formula & space group & functional & result \\
\hline
BiSc5Se4 & Immm & r2SCAN & electrons per atom (filled shells, Se 4p) 4.8; band centre from the Fermi level (filled shells, Se 4p) -5.23 eV \\
triclinic C28H24CoN4O10 & P-1, triclinic & r²SCAN+rVV10 & electrons per atom (filled shells, C 2p) 2.6; band centre from the valence band top (filled shells, C 2p) -6.15 eV; electrons per atom (filled shells, O 2p) 4.7; band centre from the valence band top (filled shells, O 2p) -4.50 eV \\